Calculated properties

ordered Ta$_{0.2}$Nb$_{0.8}$N (Amm2) was studied in r2SCAN+rVV10, where its density of electronic states g(E) within roughly 0.2 eV on either side of the Fermi level equals 0.077 states/eV per atom.
Within PBEsol, FeCoPdNi (Pmmm) is found to have a density of electronic states g(E) within roughly 0.2 eV on either side of the Fermi level of 0.727 states/eV per atom, a DOS spin polarization near E$_{F}$ of -61.23 % and a maximum local spin moment of 2.850 μ_B.
Within PBEsol, a sheet of AuGaSeTe is found to have a density of electronic states g(E) within roughly 0.2 eV on either side of the Fermi level of 0.604 states/eV per atom and an average in-plane Young's modulus of the sheet of 47.84 N/m.
WOsP4 (No. 8) was studied in RPBE, where its density of electronic states g(E) within roughly 0.2 eV on either side of the Fermi level equals 0.163 states/eV per atom.
Within r2SCAN, Hf$_{5}$C$_{2}$Ge$_{2}$Sn (R3m) is found to have a density of electronic states g(E) within roughly 0.2 eV on either side of the Fermi level of 0.442 states/eV per atom.
Within LAK, full-Heusler FeCo$_{2}$Si ((001)-plane biaxial strain: +1%) (remark: doubtful) is found to have a density of electronic states g(E) within roughly 0.2 eV on either side of the Fermi level of 0.144 states/eV per atom and a DOS spin polarization near E$_{F}$ of 91.96 %.
Ni$_{3}$AgAl$_{4}$ (Cmmm) ((001)-plane biaxial strain: +0.75%) was studied in PBE, where its density of electronic states g(E) within roughly 0.2 eV on either side of the Fermi level equals 0.324 states/eV per atom.
A nanosheet of ZrSnSe$_{4}$ (uniaxial Δa/a$_{0}$ = +1% at fixed transverse dimensions, with a the shortest lattice vector) was studied in PBEsol, where its density of electronic states g(E) within roughly 0.2 eV on either side of the Fermi level equals 0.206 states/eV per atom, its strain energy per atom equals 0.622 meV per atom and its σ$_{2D}$ (uniaxial, tensile positive) equals 0.521 N/m.
NiAs-type NiBi (P63/mmc) was studied in LDA, where its density of electronic states g(E) within roughly 0.2 eV on either side of the Fermi level equals 0.668 states/eV per atom and its mean Fermi velocity ⟨v$_{F}$⟩ equals 5.891 10⁵ m/s.
InSn (P6$_{3}$/mmc) was studied in PBE+D3 (remark: doubtful), where its density of electronic states g(E) within roughly 0.2 eV on either side of the Fermi level equals 0.549 states/eV per atom and its mean Fermi velocity ⟨v$_{F}$⟩ equals 10.82 10⁵ m/s.
CaZnGeSb$_{2}$ (P-6m2) was studied in LDA, where its density of electronic states g(E) within roughly 0.2 eV on either side of the Fermi level equals 0.344 states/eV per atom.
PtNi$_{3}$Ge$_{4}$ (Pm) was studied in PBEsol, where its density of electronic states g(E) within roughly 0.2 eV on either side of the Fermi level equals 0.328 states/eV per atom.
LaIn3 (Pm-3m) was studied in PBE, where its density of electronic states g(E) within roughly 0.2 eV on either side of the Fermi level equals 0.508 states/eV per atom, its Voigt–Reuss–Hill shear modulus equals 27.12 GPa, its Young's modulus E in the Hill approximation equals 68.79 GPa, its elastic stiffness constant C$_{11}$ equals 82.68 GPa, its elastic stiffness constant C$_{12}$ equals 32.89 GPa and its elastic stiffness constant C$_{44}$ equals 28.71 GPa.
ordered CoBr$_{1.5}$I$_{0.5}$ (P-6m2) was studied in LDA, where its density of electronic states g(E) within roughly 0.2 eV on either side of the Fermi level equals 1.663 states/eV per atom, its DOS spin polarization near E$_{F}$ equals -71.43 % and its maximum local spin moment equals 1.099 μ_B.
Within PW91+SOC, Hf$_{3}$NiSi$_{4}$ (Pm) ((010)-plane biaxial strain: +2.25%) is found to have a density of electronic states g(E) within roughly 0.2 eV on either side of the Fermi level of 0.519 states/eV per atom.
Within PBEsol, Ti$_{2}$NbN$_{3}$ (P-3m1) ((0001)-plane biaxial strain: +2.4%) is found to have a density of electronic states g(E) within roughly 0.2 eV on either side of the Fermi level of 0.440 states/eV per atom, a strain energy per atom of 17.42 meV per atom and a mean in-plane stress σ$_{∥}$ (positive = tensile) of 11.68 GPa.
Within PBE, Li$_{2}$AuGa (F-43m) is found to have a density of electronic states g(E) within roughly 0.2 eV on either side of the Fermi level of 0.303 states/eV per atom and a mean Fermi velocity ⟨v$_{F}$⟩ of 10.18 10⁵ m/s.
SnMoS2Se2 (P3m1) was studied in LDA, where its density of electronic states g(E) within roughly 0.2 eV on either side of the Fermi level equals 0.271 states/eV per atom.
Within LDA (VWN)+SOC, a nanosheet of titanium(IV) selenide (-2% in-plane biaxial strain) is found to have a density of electronic states g(E) within roughly 0.2 eV on either side of the Fermi level of 0.337 states/eV per atom.
Within PBEsol, iron palladium (Pm-3m) (remark: not the ground state) is found to have a density of electronic states g(E) within roughly 0.2 eV on either side of the Fermi level of 1.444 states/eV per atom, a DOS spin polarization near E$_{F}$ of -86.26 %, an elastic stiffness constant C$_{11}$ of 128.5 GPa, an elastic stiffness constant C$_{12}$ of 210.2 GPa, an elastic stiffness constant C$_{44}$ of 83.75 GPa and a maximum local spin moment of 3.033 μ_B. When FePd (CuAuI type, P4/mmm) is measured, the ordered moment is 2.85 μB (for Fe).
Within r2SCAN+D3(BJ), SbGaP$_{2}$ (P-4m2) is found to have a density of electronic states g(E) within roughly 0.2 eV on either side of the Fermi level of 0.414 states/eV per atom and a mean Fermi velocity ⟨v$_{F}$⟩ of 5.379 10⁵ m/s.
Within LDA, RhCo4Ni (P3m1) is found to have a density of electronic states g(E) within roughly 0.2 eV on either side of the Fermi level of 1.351 states/eV per atom, a DOS spin polarization near E$_{F}$ of -37.43 % and a maximum local spin moment of 1.648 μ_B.
Within WC, rock-salt indium(II) selenide (Fm-3m) is found to have a density of electronic states g(E) within roughly 0.2 eV on either side of the Fermi level of 0.479 states/eV per atom and a mean Fermi velocity ⟨v$_{F}$⟩ of 8.814 10⁵ m/s.
VNiP (F-43m) (shear strain of +1.2% between the [001] and [110] directions) was studied in PBE, where its density of electronic states g(E) within roughly 0.2 eV on either side of the Fermi level equals 0.853 states/eV per atom, its mean Fermi velocity ⟨v$_{F}$⟩ equals 1.800 10⁵ m/s, its DOS spin polarization near E$_{F}$ equals 58.12 % and its maximum local spin moment equals 1.505 μ_B.